AgCu6 [Immm], (010) surface, 5.2 Å film / HSE / E_vac − E_F 4.25 eV
Ti5WMn4(110) surface [P4/mmm], 4.2 Å thick / GGA-PBEsol / E_vac − E_F 4.07 eV
La6BiSe5(010) surface [C2/m], 13.0 Å thick / LDA / E_vac − E_F 2.70 eV
Mo2Co3Si4 [Imm2], (100) surface, 7.7 Å film / r²SCAN / E_vac − E_F 4.68 eV
ScZr2Ni2 [P4/mbm], (100) surface, 10.9 Å film / GGA-PBEsol / E_vac − E_F 3.90 eV
CuGeP2, (110) film, about 8 Å thick (on the ordered crystal's own axes), with Sb for the outermost P / LDA / E_vac − E_F 4.91 eV
FeIr2Rh(110) surface [Pmm2], 8.7 Å thick / optB88-vdW (remark: not the ground state) / E_vac − E_F 5.17 eV
Mg2Y2Cu(100) surface [Ibam], 12.7 Å thick / BEEF-vdW / E_vac − E_F 3.05 eV
MnFe2Ni2(0001) surface [R-3m], 12.0 Å thick / HISS (remark: doubtful: the cells may be in different spin or electronic states, so their differences needn't come from the stated change) / E_vac − E_F 4.22 eV
Nb5Cr4Fe [P4/mmm], (101) surface, 12.0 Å film / GGA-PBEsol / E_vac − E_F 3.78 eV
CaAu3Zn3(0001) surface [P6_3/m], 8.4 Å thick / HSE / E_vac − E_F 3.59 eV
Fe5Rh(100) surface [C2/m], 12.9 Å thick / HSE / E_vac − E_F 3.74 eV